First-principles data

An O atom (bonded to 2 In, 1 Ga and 1 Zn; 2.70 Å from the defect) at an O vacancy (charge +2; the missing O was bonded to 2 In, 1 Ga and 1 Zn; nearest metals In at 2.0 Å, Zn at 2.1 Å, Ga at 2.3 Å, In at 2.8 Å and In at 2.8 Å) in InGaZnO$_4$ (amorphous, quench rate = 3 K/ps) was studied in DFT (r2SCAN) (remark: not checked against measurements; a learned potential made the glass; includes a lasting rearrangement of the glass; without the cell's charged background, about 0.2 eV higher per unit of positive charge; with the core hole its sign may differ), where its initial-state O 1s binding energy relative to the average for oxygen in the defect-free film equals 0.21 eV and its initial-state O 1s core-level shift (CLS) from the same atom's binding energy in the pristine structure equals 0.02 eV.